Calculated properties

Q: What does r2SCAN give for an oxygen atom occupying an arsenic lattice site (O_As) in cubic aluminum arsenide (charge +1, C3v symmetry, local vibrational mode: the 4th highest of 5, in a phonon gap) (remark: the structure may be metastable in r2SCAN)?
A: The share of the mode's kinetic energy (on the defect's O) is 0.54, the share of the mode's kinetic energy (on a nearby As, the highest in share of 3 such) is 0.06, the share of the mode's kinetic energy (on a nearby As, the 2nd highest in share of 3 such) is 0.06, the share of the mode's kinetic energy (on a nearby As, the 3rd highest in share of 3 such) is 0.06, the share of the mode's kinetic energy (on an Al 1.94 Å from the defect's O, the highest in share of 3 such) is 0.06 and the share of the mode's kinetic energy (on an Al 1.94 Å from the defect's O, the 2nd highest in share of 3 such) is 0.06.

Task: estimate the r2SCAN result for the indium-boron pair (In_Ga–B_Ga) in wurtzite gallium nitride (charge 0, C1 symmetry, local vibrational mode: the 4th highest of 7 found about its light atoms, in a phonon gap) (remark: the defect has a further local mode, which wasn't calculated).
Answer: share of the mode's kinetic energy (on an N 1.69 Å from the defect's B) 0.34, share of the mode's kinetic energy (on the defect's B) 0.25, share of the mode's kinetic energy (on an N 1.68 Å from the defect's B) 0.20 and angle of the motion from the c axis (for the defect's B) 25 degrees

Q: What does r2SCAN give for the carbon-boron pair (C_N–B_Al) in w-aluminum nitride (charge -1, Cs symmetry, local vibrational mode: the only one, shared by the defect's B and C) (remark: may lie within the host's longitudinal optical band)?
A: The share of the mode's kinetic energy (on the defect's C) is 0.39, the share of the mode's kinetic energy (on the defect's B) is 0.35, the share of the mode's kinetic energy (on an N 1.75 Å from the defect's B, the higher in share of 2 such) is 0.02, the share of the mode's kinetic energy (on an N 1.69 Å from the defect's B) is 0.02, the share of the mode's kinetic energy (on an N 1.75 Å from the defect's B, the lower in share of 2 such) is 0.02 and the angle of the motion from the c axis (for the defect's C) is 72 degrees.

Q: What does r2SCAN give for the silicon-carbon pair (Si_C–C_Si) in 4H-silicon carbide (4H polytype, charge +1, Cs symmetry, local vibrational mode: the 3rd highest of 5, mostly of atoms other than the defect's C and Si, in a phonon gap) (remark: less sure, as it changed much in a smaller cell)?
A: The share of the mode's kinetic energy (on a C 1.66 Å from the defect's C) is 0.39, the share of the mode's kinetic energy (on a C 1.67 Å from the defect's C) is 0.17, the share of the mode's kinetic energy (on the defect's C) is 0.04, the share of the mode's kinetic energy (on a nearby C) is 0.04 and the share of the mode's kinetic energy (on a C 1.65 Å from the defect's C) is 0.03.